MS-PBEl run on Sn2C3 (Imma) (remark: doubtful: the k-mesh, or the interpolation on it, may be too coarse) finished: electronic density of states near the Fermi level (within about 0.2 eV) = 0.327 states/eV per atom
PBEsol run on CaTi2O4 (Cmcm), +4.5% shear strain between [100] and [001] finished: electronic density of states near the Fermi level (within about 0.4 eV) = 0.422 states/eV per atom, strain-induced change in total energy = 6.489 meV atom⁻¹, τ_shear = 4.374 GPa
HSEsol run on Pd2Ni3In2 (C2/m), +1.5% shear strain between [100] and [010] finished: calculated E_gap = 0.00 eV
r2SCAN+D3(BJ)-ATM run on GeSeTe (Immm) finished: formation energy = -0.11 eV per atom
r2SCAN run on Sb6TeSe3 (Pm) finished: cell parameter a = 7.226 Å, unit cell dimension b = 4.178 Å, length of lattice vector c = 10.33 Å, D_calc = 6.154 g cm⁻³, mean distance to the closest neighbouring atom = 2.883 Å, interaxial angle β in the conventional cell = 108.7 °
PET-MAD-S 1.6 (machine-learned potential) run on Sr2Pt4AgAs3 (P-4m2) (remark: without LO-TO splitting) finished: maximum zone-center phonon frequency (no LO-TO splitting) = 223 cm-1
PBEsol run on CoCuO4 (Cmmm), same cell size and shape as IrCuO4 finished: electronic density of states near the Fermi level (within about 0.2 eV) = 0.776 states/eV per atom, spin polarisation near the Fermi level = -31.82 %, largest single-site spin moment (m_max) = 1.036 μ_B
PBEsol run on CuZnHgBTe4 (I-4) finished: conduction-band effective mass = 0.06 m0
vdW-DF-cx run on In3S4 (Cmmm), -1% uniaxial strain along [010] (remark: doubtful) finished: strain-induced change in total energy = 0.664 meV atom⁻¹
r2SCAN run on PbMn2F6 (P-31m) (remark: doubtful: two programs disagree under PBEsol) finished: calculated E_gap = 2.70 eV
WC run on CaLaPt2Ni6B2 (P6/mmm), (0001)-plane biaxial strain: -1% finished: atomic volume = 13.2 Å3/atom
PBEsol run on ordered Ba0.5Sr0.5Mn2O4 (P-31m) finished: total magnetic moment per atom = 1.14 Bohr magnetons per atom
DD-r2SCANH run on C10H18Br2N4Te2Sn (P-1) finished: calculated direct band gap = 4.617 eV
MACE-MPA-0 (machine-learned potential) run on CaLaIrPt (Amm2) finished: atomic volume = 23.9 Å3/atom
GFN1-xTB (tight binding) run on ordered InP0.5As0.5 (P-3m1) (remark: doubtful: it relaxed to a cell whose proportions differ from the given one's by over 8%; without LO-TO splitting) finished: maximum zone-center phonon frequency (no LO-TO splitting) = 269 cm-1
rev-vdW-DF2 run on Zr2PdZn (Fm-3m) finished: bulk modulus B = 126 GPa
r2SCAN run on C6H3I3 (P212121), at 4.5 GPa finished: hole effective mass mh* harmonically averaged over directions = 1.079 m0
HSE06 run on SrAsH (R3m) finished: cell parameter a = 4.770 Å, length of lattice vector c = 10.21 Å, D_calc = 4.048 g cm⁻³, mean distance to the closest neighbouring atom = 1.949 Å, minimum first-shell distance around As = 1.544 Å, maximum distance from As to its first-shell neighbors = 1.544 Å
r2SCAN+D3(BJ) run on C5H3Cl2HgI2As (C2/c) finished: conduction-band effective mass = 1.10 m0
LDA run on KLiTlSb (R3m) finished: atomic volume = 29.4 Å3/atom
HSE06 run on Cu3AgZn2Si2Te8 (C2), +0.5% biaxial strain in the (010) plane finished: threshold energy for strong absorption (10 per micrometer) = 1.842 eV, reflectivity at 589 nm = 32.16 %, index of refraction at 589 nm = 3.436, k (589 nm) = 0.762, index of refraction at 193 nm = 1.999, k (193 nm) = 2.247
PBEsol run on Rb3NaAu2Sb2 (Pm), on the lattice of K3NaAu2Sb2 (remark: doubtful) finished: hole effective mass mh* harmonically averaged over directions = 1.308 m0
r2SCAN run on KLaO2 (P6_3/mmc) finished: conduction-band effective mass = 0.98 m0
HSE06 run on Cs4AsI (R-3m) finished: calculated E_gap = 0.37 eV